{"formula": "Cu6MoO8", "sg": "Pm-3", "xc": "HSE06", "calculated direct band gap [eV]": 2.77}
{"formula": "KAgHgSe2", "sg": "C2/m", "xc": "HSE06", "calculated direct band gap [eV]": 0.93, "calculated band gap in the presence of spin-orbit coupling [eV]": 0.92, "calculated min. direct gap (incl. SOC) [eV]": 0.92}